{"compound": "MoNi3", "space_group": "P63/mmc", "system": "(10-10) surface, 4.3 Å film", "method": "HSE", "calculated energy gap [eV]": 0.00}
{"compound": "RhPt2CeB", "space_group": "P4/mmm, no. 123", "method": "GGA-PBEsol", "mean atomic volume [A^3/atom]": 15.7}
{"compound": "Sn5Te6", "space_group": "C2/m, no. 12", "method": "HISS", "DOS near EF (about ±0.4 eV) [states/eV per atom]": 0.432}
{"compound": "RhYMg", "space_group": "P31m, no. 157", "system": "Zr_Y, 1 in 9", "method": "GGA-PBEsol", "substitutional energy [eV]": 0.53}
{"compound": "InNi2La2", "space_group": "P4/mbm, no. 127", "system": "(100) facet, 11.3 Å film", "method": "r²SCAN", "work function [eV]": 2.58}
{"compound": "La3B2N4", "space_group": "Immm", "system": "(100) surface, 5.4 Å film", "method": "r2SCAN+SOC", "remark": "doubtful: the cells may differ in a second way, such as a distortion that only some of them made, so their differences needn't come from the stated change", "specific surface energy [J/m^2]": 1.38}
{"compound": "Pt2ScPrGe2", "space_group": "C2/m, no. 12", "method": "GGA-PBEsol", "a-axis lattice constant [Å]": 7.535, "unit cell dimension b [Å]": 4.339, "unit cell dimension c [Å]": 6.880, "mass per unit volume [g/cm^3]": 10.65, "⟨dNN⟩ [Å]": 2.680, "mean interatomic distance between praseodymium and its 14 nearest neighbouring atoms [Å]": 3.244}
{"compound": "ordered GaTe0.5S0.5", "system": "V_S⁰ in a sheet, 48-atom cell, from the pure elements", "method": "LDA", "remark": "doubtful: it includes the strain energy of another functional's geometry", "E_f [eV]": 3.54}